DFT results

rhombohedral SSe3TaTl3 (R3m, rhombohedral) / r2SCAN+rVV10 / ΔE_hull 0.0 meV/atom / atomization energy per atom 4.03 eV per atom / ρ 7.38 g/cc / formation energy with SOC -0.651 eV per atom
Zn4Al (I4/m) / r²SCAN / wavelength of the reflectance dip 520 nm / reflectance at the dip 71 %